First-principles data

SiO2 glass of ordinary density modelled by the bond-switching method, reaction Si-O + HBr → Si-Br + H-O of one molecule with one Si-O bond, transition state for attack on a representative 1.6 Å Si–O bond, attacked Si coordinated by 4 O, leaving O by 2 Si at 155° to that bond
functional: r²SCAN+rVV10
remark: the glass is a bond-switching model; the attacked bond doesn't fully break
partial-Hessian imaginary frequency (remaining host atoms fixed): 37 cm^-1
Si–O distance for the scissile bond (attacked to departing atom): 1.79 Å
Si···Br separation of the attacked centre and the guest molecule's Br: 2.74 Å
distance d(Br–H) between the molecule's Br and the H being transferred: 2.76 Å
separation between the departing oxygen and the hydrogen being transferred: 0.98 Å

C (Fd-3m), Al on C's site next to interstitial H, net spin 1 μB at charge -1 and 0 μB at charge -2
functional: r2SCAN
remark: the pair isn't bound at some charges; such values missed their lab check
ΔE_rel at q = -1, initial geometry q = -2: 0.18 eV
Huang–Rhys factor on the q = -1 potential energy surface, starting from the q = -2 structure: 2.2
effective phonon energy ħΩ in charge state -1, along the -1/-2 configuration coordinate: 81 meV
ΔE_rel at q = -2, initial geometry q = -1: 0.20 eV
Huang–Rhys factor on the q = -2 potential energy surface, starting from the q = -1 structure: 2.4
effective phonon energy ħΩ in charge state -2, along the -1/-2 configuration coordinate: 84 meV

the reaction Si3H8* → SiH3SiHSiH3* + H* on Ru/Si-terminated CsCl-type RuSi(110) precovered with 7.2 Cl per nm², 0.97 nm² cell
functional: rev-vdW-DF2
remark: not checked against measurements; the surface itself rearranges; the layer rearranges into a higher form than its reference, and a lower one may exist; it may split as it lands; an adsorbate has partly split; an adsorbed state may be short-lived
ΔE_rxn (species adsorbed separately): 0.22 eV

near-surface diffusion of H deeper into Si/Ti-terminated Ti5Si3(0001), weakest-bound H adatom, 10.4/nm² coverage (5 per cell), rest still adsorbed on the surface, transfer from the most stable surface site to the most stable site at most 2.15 Å deep, no tunneling correction
functional: RPBE + harmonic transition-state theory on rescaled rev-vdW-DF2 geometries and vibrations
remark: not checked against measurements; the highest saddle may be that of a move along the surface; the saddle leads to a state with another adatom moved
log₁₀ rate constant (s⁻¹) at 300 °C: 9.9
log₁₀ rate constant (s⁻¹) at 400 °C: 10.4

individual manganese atom adsorbed on the (110) surface of tantalum under an equibiaxial compressive strain of 3%
functional: r²SCAN+rVV10
remark: not checked against measurements
adatom migration barrier for hopping in the most favourable direction: 0.225 eV

interstitial C at the Si-terminated CoSi2(111)–N-terminated WC-type TaN(0001) coincidence boundary, one solute atom per 0.86 nm², with TaN strained -2.2% and -2.2% to fit a 7:12 surface-cell match at 10.9° rotation
functional: r2SCAN
remark: not checked against measurements; an idealized interface, with no sites tried inside the TaN; it's nearly two separate defects in one place; a lower structure may exist; the clean interface may be only metastable; a lower, rearranged form isn't counted; the conductor would break within itself first; the fracture surfaces are metastable
free-surface segregation energy from its most stable form, which pushes one Co off its site into an interstice, in bulk CoSi2 (negative if bound) (solute on the TaN fracture surface): -1.67 eV

amorphous In-Ga-O with In:Ga = 3:1, Ga atom (bonded to 4 O; 3.98 Å from the defect) at an O vacancy holding one H (charge +1; as H on metal; the missing O was bonded to 4 In; nearest metals In at 2.0 Å, In at 2.2 Å, In at 2.4 Å, In at 2.6 Å and In at 3.3 Å)
functional: LAK on r²SCAN geometries
remark: such values missed their lab check; a learned potential made the glass; the sign means little, as η is near 1
NQCC C_Q for Ga-71: -11.8 MHz

amorphous In-Zn oxide (In:Zn = 1:3), In atom (bonded to 4 O; 3.51 Å from the defect) at two interstitial H from a split H2 (charge 0; as one H on metal and a hydroxyl; the metals nearest to either H are Zn at 1.6 Å, Zn at 2.3 Å, Zn at 2.4 Å, Zn at 2.4 Å and Zn at 2.6 Å)
functional: r2SCAN
remark: not checked against measurements; a learned potential made the glass; with the core hole its sign may differ
In 1s binding energy shift in the initial-state approximation, relative to the In mean in the pristine film: 0.35 eV
defect-induced initial-state shift in the In 1s binding energy of the same atom: -0.01 eV

bilayer with ZrS2 below and PtSSe above, AbC CaB stacking, PtSSe layered S-Pt-Se from the bottom, bottom-up stacking notation, uppercase anions, strained into a commensurate 1×1 cell
functional: optB86b-vdW
remark: not checked against measurements; sensitive to the choice of valence shells
relative energy with respect to AbC AbC stacking: 101.39 meV per unit cell
interlayer separation measured between the facing planes of atoms: 3.499 Å

RuCp2 adsorbed on Ru(10-15) precovered with 8.9 O per nm², lateral cell area: 1.69 nm²
functional: optB88-vdW//rev-vdW-DF2
remark: the same calculation in rev-vdW-DF2 missed its lab check on clean surfaces; the layer rearranges into a higher form than its reference, and a lower one may exist; an adsorbate's ring lies on the surface, and has nearly left its metal; the layer has a lower arrangement that the search missed; the search may have missed a lower arrangement of the layer
ΔE_ads (negative for stable adsorption): -2.18 eV

scission of the In-O linkage in In(OH)2(H2O)-OSn(OH)3, a cluster model for an oxide containing In, Ga, Zn or Sn such as IGZO or ITO, by the HF2⁻ anion in water, microsolvated by 3 additional H2O, etchant at 1 M, associative route (new group binds the metal first), not the lowest identified
functional: LC-ωPBE-D3(BJ)/SMD//B3LYP-D4
remark: this method missed its lab check; the metal has fewer neighbors than in many solids, so may react far more easily than its film; the metal may hold too few waters; ωB97M-V's barriers on metals are below measured ones; forms with a further bridge, which can be much lower, were left out
ΔG‡ at 25 °C (maximum rise in G from the reactants or any prior minimum): 55.5 kJ mol⁻¹

P diffusion toward the bulk at the Si-terminated IrSi(011) surface, b < a < c, 1.3×10¹⁴ P atoms/cm², inward from the best on-surface site to the best site in the top 2.15 Å
functional: rev-vdW-DF2 + harmonic transition-state theory
remark: not checked against measurements; a lower route may have been missed; the saddle leads to a state with a displaced host atom
log₁₀ rate constant (s⁻¹) at 200 °C: -13.8
log₁₀ rate constant (s⁻¹) at 300 °C: -9.2
log₁₀ rate constant (s⁻¹) at 400 °C: -6.0